Computed values

silicon [#227], iron impurity on a silicon site at a pure-edge Lomer dislocation, Burgers vector 1/2⟨110⟩, line along ⟨110⟩, glide plane (001), core structure: 5/7 ring, one defect per 15.4 Å of line; DFT-r2SCAN (remark: this method missed its lab check; the crystal between the cell's cores is strongly sheared); defect–dislocation interaction energy at defect charge q = -1, with attraction counted as positive 0.86 eV; defect–dislocation interaction energy at defect charge q = 0, with attraction counted as positive 0.92 eV